Task: estimate the HSE06 result for a neutral vacancy on the calcium sublattice (site 1 of 2) in Ca₈As₅P (space group I4̄) (vs. pure elements, 28 atoms/cell) (remark: doubtful: it includes the strain energy of another functional's geometry).
Answer: ΔE_f 2.36 eV

Q: What does r²SCANh give for half-Heusler PtTiGe (space group F4̄3m)?
A: The calculated max. energy gap near E_F is 1.658 eV and the calculated highest occupied to lowest unoccupied eigenvalue gap is 1.658 eV.

Task: estimate the PBEsol result for a (110) film of TiAuZn2 (about 9 Å thick, with Mg for the outermost Zn).
Answer: WF 4.11 eV

Task: estimate the rVV10 result for a freestanding sheet of TiZr₂HfTe₈ (space group P2/m) (thickness of 2 layers).
Answer: cleavage energy E_cl 0.47 J/m²

Task: estimate the HISS result for Pd substituting for Pt in MgPt2Zn2Ga2 (space group R-3m) (1 in 8).
Answer: electronic density of states near the Fermi level (within about 0.4 eV) 0.200 states/eV per atom

Q: What does PBEsol give for a neutral Bi vacancy in ScBiO3 (space group R-3) (30-atom cell) (remark: doubtful)?
A: The total spin magnetic moment of the cell is 0.062 μB and the largest local spin magnetic moment μ_spin is 0.006 μB.

Task: estimate the LDA result for the (0001) surface of CrRu3 (space group P63/mmc) (8.4 Å film).
Answer: calculated energy band gap 0.00 eV

Task: estimate the PBEsol result for a freestanding sheet of Mo₃S₂Se₄ (remark: doubtful).
Answer: electron affinity χ 3.66 eV

Q: What does r2SCAN give for the (10-11) surface of V6Fe7 (space group R-3m) (7.8 Å film) (remark: doubtful)?
A: The mean nearest-neighbour distance is 2.418 Å, the slab thickness d between the centres of the outermost atoms is 7.603 Å and the minimum interatomic distance is 2.318 Å.

Q: What does vdW-DF-cx give for a (110) slab of BiAuCa (space group F4̄3m) (19.4 Å thick) (remark: doubtful: it includes the strain energy of another functional's geometry)?
A: The γ_surf is 0.85 J/m².

Task: estimate the HSE06 result for In₄AuAg₃Nb₄ (space group Imm2).
Answer: average volume per atom 18.8 Å3/atom

Q: What does LAK give for a bismuth-on-zirconium substitution (next to 6 N) in Zr₂Hf₂CN₃ (space group P3m1) (1-in-8 replacement) (remark: doubtful: it includes the strain energy of another functional's geometry)?
A: The substitution energy E_sub is 7.39 eV.